TM gives trigonal NbV3W2 (space group P3m1, #156) a mean density of states in a window of roughly ±0.4 eV centred on E_F of 1.156 states/eV per atom and a mixing enthalpy with respect to P-3m1 V2W and P-3m1 Nb2W of 29.79 meV atom⁻¹.

hybrid DFT (HSE06) gives monoclinic Cu2ZrS3 (space group C2/m, #12) a unit-cell edge length a of 18.43 Å, a lattice parameter b of 3.765 Å, a cell length c of 6.678 Å, a crystal density of 4.529 g/cm3, a mean distance to the closest neighbouring atom of 2.303 Å and a ∠(a, c) of the conventional cell of 95.47 deg.

revPBE0 gives Cu2CdSnTe4 (space group I-42m) (+1.6% uniaxial strain along [001]) a theoretical lowest direct bandgap of 1.347 eV, an E(ε) − E(0) of 0.866 meV atom⁻¹ and a σ_uniaxial (tensile > 0) of 0.566 GPa.

DFT (r2SCAN) gives Ni3Zn (space group P4/mmm) a magnetic moment of 0.40 μB per atom.

EAM (force field) predicts that orthorhombic Ta4Au (space group Fmmm, #69) (-3% equibiaxial strain in (010), other strain components zero) (remark: doubtful: it relaxed to a cell whose proportions differ from the given one's by over 8%) has a min. optical phonon freq. at Γ (imag. as negative) of 20.78 1/cm.

hybrid DFT (HSE06) predicts that tetragonal GaAsS4 (space group I-4, #82) (remark: doubtful: it includes the strain energy of another functional's geometry) has a formation energy of -0.34 eV per atom.

BLYP predicts that trigonal In2AlNAs2 (space group P3m1, #156) has a mean density of states in a window of roughly ±0.2 eV centred on E_F of 0.104 states/eV per atom.

DFT (r2SCAN) predicts that cubic Fr2MoCuI6 (space group Fm-3m, #225) (at 1 GPa) (remark: not the ground state) has a magnetic moment of 0.30 μB per atom.

WC gives triclinic Ba2Te2SeS (space group P1, #1) (remark: doubtful: it includes the strain energy of another functional's geometry) a mixing enthalpy with respect to P1 Ba2Se3S and P1 Ba2Te3S of 11.71 meV atom⁻¹.

HSE03 predicts that orthorhombic LaMn2Ge2N (space group Cmmm, #65) ((001) in-plane biaxial strain of -1%) has a magnetic moment of 0.00 μB per atom.

optB88-vdW predicts that rhombohedral Ga2Al3PN4 (space group R3m, #160) has a theoretical E_gap of 0.00 eV.

DFT-LDA gives Rb2CaMgAs2 (space group P-4m2) (remark: doubtful) a harmonic mean of the directional hole effective masses of 1.683 m0.